First-principles data

## wurtzite indium mononitride, B incorporated on the In sublattice, defect charge +1, spin moment 1 μB, off-site B configuration, n_def = 1×10²⁰ cm⁻³, scattering by free carriers excluded
PBEsol (partly with r2SCAN force constants) + T-matrix and Boltzmann transport results
remark: the same calculation in r2SCAN missed its lab check on dopants that give free carriers; the defect's scattering is probably a little low; leaves out scattering by the defect's spin or reorientation; from a small supercell, whose images affect the defect strongly; the host's gap nearly or wholly closes in this functional; sensitive to a small gap between the defect's levels
average inverse phonon lifetime due to defects at 0.5 THz: 0.066 ns⁻¹
average inverse phonon lifetime due to defects at 1 THz: 1.0 ns⁻¹
average inverse phonon lifetime due to defects at 1.5 THz: 5.7 ns⁻¹
average inverse phonon lifetime due to defects at 2 THz: 21 ns⁻¹
average inverse phonon lifetime due to defects at 3 THz: 66 ns⁻¹
average inverse phonon lifetime due to defects at 4 THz: 79 ns⁻¹